Simulation summary

With HSE06, we obtain for ordered Na0.5Li0.5Te0.5S1.5 in #11 a calculated band gap Eg of 1.44 eV.

With HSE06, we obtain for BaLa(BO3)2 in #148 a calculated band gap Eg of 0.00 eV.

With HSE06, we obtain for Na2OsO5 in #9 a calculated band gap Eg of 2.88 eV.

With HSE06, we obtain for Ni2TiGe in Fm-3m a calculated band gap Eg of 0.00 eV.

Calculations on Ag4BrF3 in #65 with HSE06 yield a calculated band gap Eg of 0.97 eV.

With HSE06, we obtain for CaMg2(SO4)3 in P63/m a calculated band gap Eg of 7.84 eV.

Calculations on Tl2VBr5 in Cmcm with r2SCAN+U+rVV10 yield a calculated band gap Eg of 1.30 eV.

With r2SCAN+rVV10, we obtain for AuPSe4 in #2 a calculated band gap Eg of 1.03 eV.

Calculations on BaRuCl6 in #15 with r2SCAN+rVV10 yield a calculated band gap Eg of 0.57 eV.

With r²SCAN, we obtain for CaIrPd in #74 a calculated band gap Eg of 0.00 eV.

With HSE06, we obtain for NaAgO in #139 a calculated band gap Eg of 2.40 eV.

With r²SCAN, we obtain for BaCa2YAu4 in R-3m a calculated band gap Eg of 0.00 eV.

Calculations on RbNdSe4 in #125 with HSE06 (remark: 4f levels left out) yield a calculated band gap Eg of 1.34 eV.

With r²SCAN, we obtain for MgAgAu2Al2 in #164 a calculated band gap Eg of 0.00 eV.

With r2SCAN+rVV10, we obtain for CsK2Na3Br6 in #12 a calculated band gap Eg of 4.75 eV.

With HSE06, we obtain for ScB12H12 in #15 a calculated band gap Eg of 2.38 eV.